Within r²SCAN, ordered Rb0.5Li0.5NO3 (space group P-4m2) is found to have a magnetization M of 0.00 Bohr magnetons per atom. Within r²SCAN, AgSnF5·H2O (space group Pc) is found to have a magnetization M of 0.00 Bohr magnetons per atom. Be8Ni8Cr14UO40 (space group P2/m) was studied in r²SCAN, where its magnetization M equals 0.20 Bohr magnetons per atom. ZrNbO4 (space group P-1) was studied in r²SCAN, where its magnetization M equals 0.00 Bohr magnetons per atom. YScHfSe5 (space group Fddd) was studied in r²SCAN+rVV10, where its magnetization M equals 0.00 Bohr magnetons per atom. ferric oxide (Fe2O3) (space group P6_3/mmc) was studied in r²SCAN+U, where its magnetization M equals 0.00 Bohr magnetons per atom. As measured, Fe2O3 (γ, Fd-3m) has a saturation moment per atom of 0.48 μB (per Fe8/3O4 formula unit). Mn2Ni2GaAs (space group P2_1/m) was studied in r²SCAN, where its magnetization M equals 0.00 Bohr magnetons per atom. Within r²SCAN, Hf7Si (space group Fmmm) is found to have a magnetization M of 0.00 Bohr magnetons per atom. LaVF7 (space group P2_1) was studied in r²SCAN+U+rVV10 (remark: the magnetic order is undecided), where its magnetization M equals 0.11 Bohr magnetons per atom. AlGe5 (space group Cmmm) was studied in r²SCAN, where its magnetization M equals 0.00 Bohr magnetons per atom. Within r²SCAN, Ca3SnO4 (space group Amm2) is found to have a magnetization M of 0.00 Bohr magnetons per atom. Within r²SCAN, RuReO6 (space group R-3) is found to have a magnetization M of 0.00 Bohr magnetons per atom. Within r²SCAN+U, Ba3Ni2SeO9 (space group P3m1) is found to have a magnetization M of 0.00 Bohr magnetons per atom. Within r²SCAN, Li4Mg2CdNb2S9 (space group C2/m) is found to have a magnetization M of 0.00 Bohr magnetons per atom. Ni2Rh2O5 (space group Pnma) was studied in r²SCAN+U, where its magnetization M equals 0.00 Bohr magnetons per atom. Within r²SCAN, LaF (space group P321) is found to have a magnetization M of 0.00 Bohr magnetons per atom. Within r²SCAN+rVV10, AlGeBi (space group I4_1md) is found to have a magnetization M of 0.00 Bohr magnetons per atom. ReIr (space group Pmma) was studied in r²SCAN, where its magnetization M equals 0.00 Bohr magnetons per atom. GeRu2O7 (space group Pnna) was studied in r²SCAN+rVV10, where its magnetization M equals 0.00 Bohr magnetons per atom. MgNpRuO6 (space group P42nm) was studied in r²SCAN, where its magnetization M equals 0.00 Bohr magnetons per atom. PbSi6 (space group R-3m) was studied in r²SCAN, where its magnetization M equals 0.00 Bohr magnetons per atom. Within r²SCAN, LiAl5S8 (space group F-43m) is found to have a magnetization M of 0.00 Bohr magnetons per atom. Within r²SCAN, Ir2PdGe (space group P4/mbm) is found to have a magnetization M of 0.00 Bohr magnetons per atom. Within r²SCAN, Li4Mg2ZnNb2S9 (space group C2/m) is found to have a magnetization M of 0.00 Bohr magnetons per atom. Mg2TaN3 (space group C2/m) was studied in B3LYP, where its magnetization M equals 0.00 Bohr magnetons per atom. Within r²SCANh, Rb2Ba5MgFe4W2O19 (space group P6_3mc) (remark: the magnetic order is undecided) is found to have a magnetization M of 0.00 Bohr magnetons per atom. CuHfVO5 (space group C2/m) was studied in r²SCAN, where its magnetization M equals 0.00 Bohr magnetons per atom. CaRuSb2Te6 (space group P2/m) was studied in r²SCAN, where its magnetization M equals 0.00 Bohr magnetons per atom. Within r²SCAN, Cs3RuO2 (space group P4_2/mnm) is found to have a magnetization M of 0.50 Bohr magnetons per atom. LaScC2 (space group P2/m) was studied in r²SCAN+rVV10, where its magnetization M equals 0.00 Bohr magnetons per atom. SrSnC (space group P6_3/mmc) was studied in r²SCAN, where its magnetization M equals 0.00 Bohr magnetons per atom. Within r²SCAN+rVV10, PbTiO4 (space group P4/nbm) is found to have a magnetization M of 0.00 Bohr magnetons per atom.